Simulation summary

Ba2BeN2 in I4/mmm, #139, -0.75% strain applied along the [100] axis
functional: mBEEF
total energy per atom referenced to zero strain: 0.405 meV per atom
σ (uniaxial, tension positive): -0.621 GPa

InGa2AlP4 in P-42m, #111, (001)-plane biaxial strain: +0.5%
functional: PET-OMAD-S+D3(BJ) (machine-learned potential)
total energy per atom referenced to zero strain: 0.341 meV per atom
average in-plane stress (σxx + σyy)/2 (tensile > 0): 0.519 GPa